Computed values

compound, symmetry, functional, density of states at the Fermi level [per eV per atom]
SrCu2GaAl2, Cmcm, r2SCAN meta-GGA, 0.17